Task: estimate the PBEsol ΔSCF on r²SCAN+rVV10 geometries result for a Hf atom (bonded to 4 Cl, and to 3 O of the surface) of intact adsorbed HfCl4 on hydroxylated (001) surface of monoclinic HfO2 with 7.6 bridging OH groups per nm² (surface concentration Γ = 0.95 nm⁻²) (remark: its lab check passed, but had no case like this; partly dissociated, with a bond stretched by over 18%; less sure for a transition metal in a compound).
Answer: binding energy offset of the hafnium 4f7/2 photoemission peak from the substrate's own peak 0.53 eV